Calculated properties

HSEsol predicts that InGa3Se4Te4 (P1) has a calculated band gap of 1.34 eV. HSE gives a slab cut parallel to the (0001) plane of Ag3Ga2 (~11 Å thick) a calculated band gap of 0.00 eV. GFN1-xTB (tight binding) predicts that a chlorine atom occupying a selenium lattice site (Cl_{Se}) (site 1 of 4) in 4Ha-niobium diselenide (1/24 substitution) (remark: doubtful: it relaxed to a cell whose proportions differ from the given one's by over 8%) has a density of states within about 0.4 eV of the Fermi level of 1.090 states/eV per atom. r²SCAN predicts that the neutral molybdenum vacancy (V_{Mo}) (site 3 of 3) in NbMo5 (C2/m) (supercell size: 36 atoms) has a density of states within about 0.4 eV of the Fermi level of 0.640 states/eV per atom. optPBE-vdW gives Ta3W2Mo (P3m1) (remark: doubtful: it includes the strain energy of another functional's geometry) a formation energy of -0.07 eV/atom. PET-OMat-S (machine-learned potential) gives a phosphorus atom occupying a titanium lattice site (P_{Ti}) in anatase titanium dioxide (I41/amd) (1/10 substitution) a substitution energy of 4.59 eV. DD-RSH-CAM gives Se substituting for Cl in K2SCl6 (Fm-3m) (1 in 24) (remark: doubtful) a calculated widest gap near the Fermi level of 2.245 eV and a calculated gap between filled and empty levels of 2.245 eV. GGA-PBEsol predicts that a slab cut parallel to the (10-10) plane of RuCoCu (t ≈ 9 Å, outermost Cu atoms replaced with Pd) has a density of states within about 0.2 eV of the Fermi level of 1.271 states/eV per atom, a spin polarisation near the Fermi level of -0.09 % and a largest spin moment on one atom of 1.712 μB. HSE gives a lanthanum atom occupying an yttrium lattice site (La_{Y}) in Ba2YB2O6Cl (P21/m) (1/4 substitution) (remark: doubtful: it includes the strain energy of another functional's geometry) a substitution energy of 0.55 eV. TASK gives the neutral phosphorus vacancy (V_{P}) (site 5 of 6) in Al7P6As (R3m) (supercell size: 56 atoms) a largest spin moment on one atom of 0.088 μB. AM05 gives the neutral lanthanum vacancy (V_{La}) (next to 3 As, 1 S and 2 Te) in La4As2TeS (Imma) (supercell size: 32 atoms) a density of states within about 0.4 eV of the Fermi level of 0.340 states/eV per atom. MACE-MPA-0 (machine-learned potential) gives Ti6C3O2 (C2/m) (remark: without LO-TO splitting) a highest zone-center phonon frequency of 621 cm-1. HSE predicts that a neutral Te vacancy (site 1 of 2) in Pb7Se4Te3 (Immm) (28-atom cell, from the pure elements) (remark: doubtful: it includes the strain energy of another functional's geometry) has a formation energy of 2.24 eV. r²SCAN predicts that Au3Cu2Zn3 (P-62m) has a density of states within about 0.2 eV of the Fermi level of 0.267 states/eV per atom. GGA-PBEsol predicts that Au5SiSb (P4/mmm) (remark: doubtful) has a density of states within about 0.4 eV of the Fermi level of 0.275 states/eV per atom. r2SCAN-L predicts that a barium atom occupying a strontium lattice site (Ba_{Sr}) (9-fold site) in Sr4Nb3O10 (I4/mmm) (1/8 substitution) (remark: doubtful: it includes the strain energy of another functional's geometry) has a substitution energy of 0.14 eV.